Simulation summary

* titanium-doped wurtzite Al0.75Sc0.25N (12.5% of the cation sites) with 4.17% compensating cation vacancies, unstressed, disorder represented by a single Al28Sc12Ti6N48 quasirandom cell: r2SCAN+rVV10 mass density 3.464 g/cm³, effective polar phonon frequency for E ⊥ c 604 cm-1, effective polar optical phonon frequency parallel to the c axis 390 cm-1
* orthorhombic antipolar polymorph of Hf0.5Zr0.5O2 with Pbca symmetry, film constrained in plane to the (111) net of the polar phase, biaxially strained by +2%, own lowest-energy orientation, alloy modeled by one Hf16Zr16O64 SQS: PBEsol (remark: not checked against measurements) total energy relative to the ferroelectric orthorhombic (Pca2_1) film -4.2 meV per formula unit
* CuAl2 (#140), Sb_Al: PBEsol + defect scattering theory (remark: not checked against measurements) average residual resistivity per at.% over crystal directions, dilute limit 2.39 μΩ cm per at.%
* Al-doped Si3Ge (P-4m2, 6.25% of Ge sites substituted, 7.5×10²⁰ cm⁻³), ordered alloy supercell, periodic charge-neutral doping, pristine r2SCAN lattice constants, SOC not included: r2SCAN (remark: the same calculation in HSE06 missed its lab check) m*_opt (holes) 0.350 m0, Drude plasma frequency 1.72 eV
* MoO(OH)(ads) → MoO2(ads) + H(ads) on hexagonal MoSi2(10-11) (Si termination): optB88-vdW//rev-vdW-DF2 (remark: the same calculation in rev-vdW-DF2 missed its lab check) transition-state energy relative to the adsorbed reactant 0.65 eV
* CH3N(CH)NH2(ads) → CH3NCH(ads) + NH2(ads) on Ru(0001): RPBE//rev-vdW-DF2 (remark: not checked against measurements) reaction energy relative to isolated adsorbed species, without coadsorbate interactions -1.69 eV
* bare W(110) slab, (cyclopentadienyl)trimethoxohafnium adsorbed on a full inhibitor layer of acetylacetone (enol) (bound by Hacac → C5H7O2* + ½ H2; 2.7 per nm²), less one molecule per cell,, 1.48 nm² periodic slab, gas held at 10 Pa: transition-state theory on rev-vdW-DF2//r2SCAN+rVV10 (remark: not checked against measurements; with estimated vibrations) log10(θ) at adsorption-desorption equilibrium for the intact molecule, 250 °C, reactions ignored -0.9
* 3C-SiC, Te_C, [defect] = 1×10²⁰ cm⁻³, q = +2, ignoring scattering from mobile carriers: r2SCAN + T-matrix and Boltzmann transport (remark: this method missed its lab check on dopants that give free carriers) average inverse relaxation time for phonon-defect scattering at 2 THz (mass term only) 1.5 ns⁻¹, average inverse relaxation time for phonon-defect scattering at 3 THz (mass term only) 13 ns⁻¹, average inverse relaxation time for phonon-defect scattering at 4 THz (mass term only) 110 ns⁻¹, average inverse relaxation time for phonon-defect scattering at 6 THz (mass term only) 270 ns⁻¹, average inverse relaxation time for phonon-defect scattering at 8 THz (mass term only) 79 ns⁻¹, average inverse relaxation time for phonon-defect scattering at 12 THz (mass term only) 75 ns⁻¹
* aqueous conversion of [Sc(OH)2(H2O)4]⁺ (octahedral, singlet) to [Sc(OH)2(H2O)5]⁺ (pentagonal bipyramidal, singlet), water in the balanced reaction taken as liquid: ωB97M-V/SMD//B3LYP-D4 with no outer waters (remark: not checked against measurements; a structure keeps a stray imaginary mode) standard ΔG at 25 °C 21.6 kJ/mol
* amorphous multicomponent oxide with In, Ga and Zn cations in a mole ratio of 2:1:2, O atom (bonded to 2 In and 2 Zn at 1.97 to 2.18 Å), defect-free quenched configuration #4: LAK on r2SCAN geometries (remark: such values missed their lab check; a learned potential made the glass) C_Q(¹⁷O) -1.70 MHz
* *CH3CH(CH3)OH → *CH3CH(CH3)O + *H on C54-TiSi2(111) (Si-terminated): optB88-vdW//rev-vdW-DF2 (remark: the same calculation in rev-vdW-DF2 missed its lab check) transition-state energy relative to the adsorbed reactant 0.41 eV, transition-state energy relative to the gas-phase reactant -0.21 eV
* Rh(111) (clean surface), N atom (in C2H6NSi; bonded to 2 C and Si) of reacted SiH3(NMe2) (split into C2H6NSi (on Rh) and 3 × H (on Rh)), at a coverage of 1.01/nm²: RPBE ΔSCF on r2SCAN+rVV10 geometries (remark: its lab check passed, but had no case like this; other products may be lower) binding energy E_b of the nitrogen 1s level with respect to the Fermi energy after calibration to one experimental line 398.37 eV